Simulation summary

[EV93] SrCa₂Sb₂ (P-3m1): average electron effective mass = 0.59 m_0
[r2SCAN] Ca₂ScNbO₆ (Fm-3m): average electron effective mass = 0.61 m_0
[PBEsol] Li₂Tl₂SSe₃ (C2): average electron effective mass = 0.17 m_0
[LDA] Sc₂Se₂Te (Immm) (remark: doubtful: the gap is so narrow that the bands may be inverted): average electron effective mass = 0.36 m_0
[PBEsol] CsRb3HFBr2 (Pm): average electron effective mass = 0.69 m_0
[PBEsol] BaPb₂S₃ (Immm) (remark: doubtful): average electron effective mass = 0.25 m_0
[AM05] Cs₂Sb₂STe₂Se (P1): average electron effective mass = 0.68 m_0
[r2SCAN-L] MgCdZnTe₃ (R3m): average electron effective mass = 0.14 m_0
[mBEEF] Be2Ge2P3As (C2): average electron effective mass = 0.36 m_0
[rVV10] H₂InI₃Br₂ (P1): average electron effective mass = 0.56 m_0
[optB88-vdW] RbLi2PBr6 (R-3) (remark: doubtful): average electron effective mass = 1.79 m_0
[LDA] CaPbTeBr2 (P2/m): average electron effective mass = 0.32 m_0
[r2SCAN+rVV10] Mo₂SSeTe₂ (R3m): average electron effective mass = 0.86 m_0
[TASK] NaCaP (P-62m): average electron effective mass = 0.43 m_0
[r2SCAN+rVV10] NiY₂GeO₆ (R-3): average electron effective mass = 1.96 m_0
[r2SCAN] Sc₂SSe₂ (Immm): average electron effective mass = 0.46 m_0
[mBEEF] GeSi₄C₄Sn (I-4): average electron effective mass = 0.29 m_0
[HISS] InGaB₂As₄ (Amm2): average electron effective mass = 0.24 m_0
[PBEsol] YInF₄ (C2/c): average electron effective mass = 0.56 m_0
[HSE06] MgZnCdS₃ (P1): average electron effective mass = 0.22 m_0
[TASK] CuAl2PS2 (I-4m2): average electron effective mass = 0.49 m_0
[LDA+U] KNa₂VO₄ (I-42m): average electron effective mass = 2.00 m_0
[r2SCAN] HfZr₂SiO₈ (P-42m): average electron effective mass = 2.30 m_0
[r2SCAN] RbK₃I₄Br₂Cl₂ (P1): average electron effective mass = 0.93 m_0